γ-HMnO2 [P21/c], +2.25% shear strain between [100] and [010] by GGA-PBEsol -> mh* (harmonic average over directions) 1.710 m0, maximum local spin moment 3.467 μB, E(ε) − E(0) 0.878 meV/atom, shear stress τ 1.526 GPa
Cs2SnBrI5 [I4mm], +2.4% biaxial strain in the (001) plane, other dimensions held by PBE+D3 -> E(ε) − E(0) 4.298 meV/atom, ⟨σ∥⟩ (tension positive) 0.573 GPa
ZnHgSTe [P3m1, No. 156] by PET-OMat-S (machine-learned potential) -> volume 28.2 Å^3/atom
Ge2SSe [Amm2, No. 38], at 1 gigapascals by rVV10 -> volume 22.3 Å^3/atom
Nb5MoN6 [P-6m2] by rSCAN -> volume 10.9 Å^3/atom
GaAlAsSb [P3m1, No. 156] by GW (G0W0@PBE) -> calculated E_gap 0.72 eV
MnGa2Se4 [I-42m], -1.6% biaxial strain in the (001) plane by GGA-PBE -> magnetization M 0.00 Bohr magnetons per atom
NiPt [R-3m] by GGA-PBEsol -> cell parameter a 2.679 Å, c-axis length 12.55 Å, crystal density 16.20 g/cm³, avg. NN distance rNN 2.602 Å, minimum Pt–neighbor distance d_min 2.602 Å